Simulation summary

## L12 AuCu3, V_Au^0 defect, 32-atom cell, Cu-rich
WC results
remark: doubtful: it includes the strain energy of another functional's geometry
E_form: 1.88 eV

## BiSb3SeTe5 (space group Cm, #8), Sb_i^0 defect, 30-atom cell, from the pure elements
PBE+D3(BJ) results
E_form: 2.06 eV

## Hf2CN (space group R-3m, #166), C_N^0 defect, 28-atom cell, from the pure elements
revTPSS results
remark: doubtful: it includes the strain energy of another functional's geometry
E_form: 1.49 eV

## half-Heusler ScNiSb (space group F-43m, #216), V_Ni^0 defect, 24-atom cell, from the pure elements
PBEsol results
E_form: 1.22 eV

## GeBiSb3Se7 (space group P3m1, #156), V_Se^0 defect (site 5 of 7), 36-atom cell, from the pure elements
LDA results
remark: doubtful: it includes the strain energy of another functional's geometry
E_form: 2.26 eV

## Li5TaO5 (space group C2/m), neutral Li vacancy (site 1 of 3), 33-atom cell, from the pure elements
WC results
remark: doubtful: it includes the strain energy of another functional's geometry
E_form: 4.85 eV

## Co2Al5 (space group P63/mmc), neutral Al vacancy (next to 6 Al and 6 Co), 28-atom cell, Al-rich
LAK results
remark: doubtful: it includes the strain energy of another functional's geometry
E_form: 2.65 eV

## Ga2Al3P3As2 (space group Cm), neutral As-on-Ga antisite (next to 2 As and 2 P), 30-atom cell, from the pure elements
SevenNet-l3i5 (machine-learned potential) results
E_form: 1.37 eV

## ordered WS0.5Se1.5 (space group P-1, #2), V_Se^0 defect (site 3 of 3), 24-atom cell, from the pure elements
optB88-vdW results
remark: doubtful: it includes the strain energy of another functional's geometry
E_form: 2.66 eV

## InGaAlP3 (space group Cm), neutral Al vacancy, 36-atom cell, from the pure elements
PBE results
E_form: 4.88 eV

## ScVS2Se2 (space group P3m1, #156), S_Se^0 defect (next to 3 Sc), 24-atom cell, from the pure elements
PBE+D3(BJ) results
E_form: -0.02 eV

## Ge2Sb2Se5, Sb_Ge^0 defect in a sheet, 36-atom cell, from the pure elements
r2SCAN results
E_form: 0.58 eV

## Al4SnO8 (space group C2/m, #12), V_O^0 defect (next to 1 Al), 26-atom cell, from the pure elements
r2SCAN results
remark: doubtful: it includes the strain energy of another functional's geometry
E_form: 5.35 eV

## tetragonal double perovskite Sr2GaSbO6, V_O^0 defect (4-fold site), 40-atom cell, from the pure elements
r2SCAN+rVV10 results
E_form: 4.11 eV

## CaHfO2F2 (space group R3m, #160), V_Ca^0 defect, 24-atom cell, from the pure elements
PBEsol results
E_form: 10.42 eV

## half-Heusler LiMgBi, Li_Mg^0 defect, 24-atom cell, from the pure elements
MACE-MPA-0 (machine-learned potential) results
E_form: -0.35 eV

## ordered GaP0.5As0.5 (space group R3m, #160), Ga_P^0 defect (site 1 of 2), 32-atom cell, from the pure elements
WC results
remark: doubtful: it includes the strain energy of another functional's geometry
E_form: 2.14 eV

## HfCo2 (space group Fd-3m, #227), V_Co^0 defect, 24-atom cell, Hf-rich
PBEsol results
E_form: 1.96 eV

## wurtzite AlP (space group P6_3mc, #186), P_i^0 defect, 36-atom cell, Al-rich
LDA results
remark: doubtful: it includes the strain energy of another functional's geometry
E_form: 4.10 eV

## PbCdSSe (space group R3m, #160), Se_S^0 defect, 28-atom cell, from the pure elements
PBE results
E_form: 0.02 eV

## BAl3P2As2 (space group P3m1, #156), V_P^0 defect (next to 4 Al), 32-atom cell, from the pure elements
PBEsol results
E_form: 3.73 eV

## ordered Ge0.5Si2.5N4 (space group Pm, #6), V_Si^0 defect (site 2 of 5), 28-atom cell, from the pure elements
r2SCAN results
remark: doubtful: it includes the strain energy of another functional's geometry
E_form: 11.92 eV

## HfW2Ti5C8 (space group C2/m), neutral Ti vacancy (site 1 of 3), 32-atom cell, from the pure elements
PET-OMat-S (machine-learned potential) results
E_form: 6.44 eV

## LiPtF6 (space group R-3, #148), F_i^0 defect, 32-atom cell, from the pure elements
PET-MAD-S 1.6 (machine-learned potential) results
E_form: 1.49 eV